Calculated properties

| Crystal | Space group | Case | Functional | Remark | Result |
|---|---|---|---|---|---|
| Au4La3Sr | P4/mmm, #123 | neutral Sr-on-La antisite defect (Sr_La) (site 2 of 3), 32 atoms/cell | AM05 | - | density of states within about 0.4 eV of the Fermi energy 0.788 states/eV per atom |
| MoTa6 | R-3m, #166 | Zr on the Ta site (Zr_Ta) (next to 3 Mo and 11 Ta), on 1 of 24 sublattice sites | HISS | - | density of states within about 0.4 eV of the Fermi energy 0.875 states/eV per atom |
| Bi2RuLiO6 | P2_1/c, #14 | neutral Bi-on-Li antisite defect (Bi_Li), 40 atoms/cell | GGA-PBEsol | not the ground state; doubtful: the moment doesn't fit the electron count, so bands are partly filled on this k-mesh | density of states within about 0.4 eV of the Fermi energy 0.360 states/eV per atom; spin polarization ratio near the Fermi energy -30.71 %; total spin moment per cell 9.235 μ_B; largest on-site spin moment 1.247 μ_B |
| CuCsAs | C2/m, #12 | neutral Cu-on-As antisite defect (Cu_As), 36 atoms/cell | GAM | - | density of states within about 0.4 eV of the Fermi energy 0.601 states/eV per atom |
| cesium hexafluoroiridate(IV) | Fm-3m, #225 | neutral native F interstitial (F_i), 36 atoms/cell | r²SCAN+D3(BJ) | - | density of states within about 0.4 eV of the Fermi energy 0.377 states/eV per atom; spin polarization ratio near the Fermi energy -77.31 %; total spin moment per cell 5 μ_B; largest on-site spin moment 0.690 μ_B |
| V3Al | Pm-3n | Ag substituting for Al, 12.5% Ag | GGA-PBEsol | - | density of states within about 0.4 eV of the Fermi energy 1.401 states/eV per atom; total spin moment per cell 0.000 μ_B; largest on-site spin moment 0.000 μ_B |
| Pt4S6SeTe | P3m1 | - | LDA | - | density of states within about 0.4 eV of the Fermi energy 0.213 states/eV per atom |
| Zr2TiAl | Fm-3m | Ta substituting for Zr, 1 in 16 | LDA | - | density of states within about 0.4 eV of the Fermi energy 1.395 states/eV per atom; spin polarization ratio near the Fermi energy 0.88 %; largest on-site spin moment 0.752 μ_B |
| ScYGe4 | P2/c, #13 | - | GGA-PBEsol | - | density of states within about 0.4 eV of the Fermi energy 0.392 states/eV per atom |
| Al3GaCu4Y2 | P-4m2, #115 | Si on the Ga site (Si_Ga), on 1 of 4 sublattice sites | r²SCAN+rVV10 | - | density of states within about 0.4 eV of the Fermi energy 0.433 states/eV per atom |
| Nb2Pt3S6Se4 | P3m1 | Ta substituting for Nb (next to 6 S), 1 in 6 | HSE | - | density of states within about 0.4 eV of the Fermi energy 0.220 states/eV per atom |
| Mn6CoPt | P4/mmm | Ni substituting for Co, 1 in 4 | EV93 | - | density of states within about 0.4 eV of the Fermi energy 1.330 states/eV per atom; spin polarization ratio near the Fermi energy 8.93 %; total spin moment per cell 15.32 μ_B; largest on-site spin moment 2.112 μ_B |